Calculated properties

ZnH<sub>2</sub>C<sub>4</sub>O<sub>4</sub> (space group C2/c) by r²SCAN → average on-site IFC (Zn) 185 N/m, average on-site IFC (H) 232 N/m, average on-site IFC (C) 837 N/m, average on-site IFC (O) 429 N/m
Ba3La2(CO3)5F2 (space group C2/m) by r²SCAN → average on-site IFC (Ba) 89 N/m, average on-site IFC (La) 197 N/m, average on-site IFC (C) 900 N/m, average on-site IFC (O) 383 N/m, average on-site IFC (F) 55 N/m
BaSn<sub>3</sub> (space group P6<sub>3</sub>/mmc) by r²SCAN → average on-site IFC (Ba) 44 N/m, average on-site IFC (Sn) 56 N/m
NaBeAs (space group P63/mmc) by r²SCAN → average on-site IFC (Na) 32 N/m, average on-site IFC (Be) 132 N/m, average on-site IFC (As) 153 N/m